Simulation summary

DFT (r2SCAN) gives Cl on O's site in amorphous In2O3 (charge +1, as a chloride ion, with Cl bonded to In at 2.49 Å, In at 2.57 Å, In at 2.64 Å) (remark: a learned potential made the glass; a lower form of another sort isn't counted) a highest harmonic vibrational frequency of the defect atoms (host fixed) of 300 1/cm and a Bader charge of that Cl of -0.66 e. DFT (r2SCAN) gives the Cl_O defect in a-Ga-Zn-O (Ga/Zn = 1/1) (charge +1, as a chloride ion, with Cl bonded to Ga at 2.23 Å, Zn at 2.42 Å) (remark: a learned potential made the glass) a highest harmonic vibrational frequency of the defect atoms (host fixed) of 314 1/cm and a Bader charge of that Cl of -0.64 e.